{"compound": "Sc(TeO3)F", "space_group": "Pnna", "method": "r²SCAN", "formation energy per atom [eV per atom]": -2.6}
{"compound": "Mg2SnSiN4", "space_group": "I-42m", "system": "at 600 K", "method": "r²SCAN", "κ_ph ∥ a [W m⁻¹ K⁻¹]": 23, "lattice thermal conductivity along the b axis [W m⁻¹ K⁻¹]": 23, "phonon thermal conductivity parallel to c [W m⁻¹ K⁻¹]": 18}